Task: estimate the r²SCAN result for Ga2 Se1 Y2 (R-3m, No. 166) (+3% (0001) biaxial strain).
Answer: lattice strain perpendicular to the (0001) planes -2.176 %

Q: What does r²SCAN give for Au5 W1 (P-62m, No. 189) (-1.2% (0001) biaxial strain)?
A: The lattice strain perpendicular to the (0001) planes is 1.213 %.

Q: What does HSE give for N8 Pb3 Si3 (P-6, No. 174) (+1.6% (0001) biaxial strain)?
A: The lattice strain perpendicular to the (0001) planes is -0.381 %.

Task: estimate the r²SCAN result for Ba1 Ge7 P12 (R-3, No. 148) (-1% (0001) biaxial strain).
Answer: lattice strain perpendicular to the (0001) planes 0.475 %

Q: What does r²SCAN give for Nb10Pb7 (P-31m) (-0.8% biaxial strain in the (0001) plane)?
A: The lattice strain perpendicular to the (0001) planes is 1.020 %.

Task: estimate the r²SCAN result for Cu7 Mg1 S5 Se3 (P3m1, No. 156) (+0.5% (0001) biaxial strain).
Answer: lattice strain perpendicular to the (0001) planes -0.534 %

Task: estimate the HSE result for Be1 Cd1 Hg1 Se3 (P3m1, No. 156) (-0.5% (0001) biaxial strain).
Answer: lattice strain perpendicular to the (0001) planes 0.340 %

Task: estimate the HSE06+D3 result for Hg1 I1 In1 Te1 (P3m1, No. 156) (+1.6% (0001) biaxial strain).
Answer: lattice strain perpendicular to the (0001) planes -1.429 %